DFT results

Compound  Symmetry  Case  Functional  Remark  Result
decomposition HCO* → CO* + H* over Si-terminated IrSi(011), indexed with b < a < c  -  -  rev-vdW-DF2  -  C-H distance in the transition state (breaking bond) 1.30 Å; magnitude of the transition state's imaginary frequency (rigid slab) 91 cm-1; net Bader charge on the adsorbate in the transition state -0.24 e; zero-point correction to the forward barrier -0.13 eV
SiH3(NEt2) adsorbed on α-quartz SiO2(0001) with 9.7 geminal silanols per nm²  -  coverage 0.70 per nm², intact  r2SCAN+rVV10  -  deformation energy of the surface 0.37 eV; deformation energy of the adsorbate 0.09 eV; interaction energy of the deformed adsorbate and surface -1.16 eV; nonlocal dispersion term of the adsorption energy -0.34 eV
vanadium in place of an tungsten atom in amorphous WN  -  averaged over the different sites  PBEsol on r2SCAN geometries  not checked against measurements; a learned potential made the glass  substitution energy (against bulk V and bulk W) -1.25 eV
ZrO2  P42/nmc  Ni on Zr's site  r²SCAN  -  Bader charge of the Ni atom (defect charge +6) 1.65 e; Bader charge of the Ni atom (defect charge +5) 1.63 e; Bader charge of the Ni atom (defect charge +4) 1.63 e; Bader charge of the Ni atom (defect charge -1) 1.57 e; Bader charge of the Ni atom (defect charge -2) 1.33 e; Bader charge of the Ni atom (defect charge -3) 0.77 e
Ru  P63/mmc  solute Cu on the (0001) surface, unreconstructed, with the B step (close-packed, with a triangular microfacet), on the vicinal (01-19) surface with terraces 10.5 Å wide on average, between A and B steps in turn, one Cu per 8.1 Å of step  PBEsol  not checked against measurements  binding energy to the step (from its best terrace site to its best step site, positive if it gathers at steps) 0.22 eV; change in the step energy per length (on moving the Cu from the terrace to the step) -27 meV/Å; log10 of the ratio of its best step site's occupancy to its best terrace site's (dilute Boltzmann estimate at 25 °C) 3.7; log10 of the ratio of its best step site's occupancy to its best terrace site's (dilute Boltzmann estimate at 200 °C) 2.3; log10 of the ratio of its best step site's occupancy to its best terrace site's (dilute Boltzmann estimate at 400 °C) 1.6
the reaction H2* → 2 H* on Si-terminated tetragonal MoSi2(112) precovered with 16.9 Si per nm²  -  1.24 nm² cell  optB88-vdW//rev-vdW-DF2  the same calculation in rev-vdW-DF2 missed its lab check on clean surfaces' barriers; the surface itself rearranges; the layer rearranges into a lower form than its reference; the layer has a lower arrangement that the search missed; counts from the reactant's rearranged layer  activation barrier from the adsorbed reactant 0.81 eV; reverse activation barrier from the separately adsorbed products 2.18 eV
clean surface of InGaZnO4 in the amorphous phase  -  F atom (in CF; bonded to C) of reacted CF2 (split into CF (on Ga and O) and F (on Ga and Zn)), coverage 0.86 × 10¹⁴ cm⁻²  r2SCAN ΔSCF on r2SCAN+rVV10 geometries  its lab check passed, but had no case like this; one small patch, and a learned potential made the glass; other products may be lower; less sure, as electrons probably drifted into a level that the hole pulls down  core-level F 1s binding energy (from the vacuum level of the adsorbate-free surface, calibrated to one measured line) 694.05 eV
Lu3Ni6Si2  Im-3m  crystal structure from r2SCAN  r²SCAN  -  product ρλ of resistivity and mean free path (constant mean free path) 50.8 ×10⁻¹⁶ Ω m²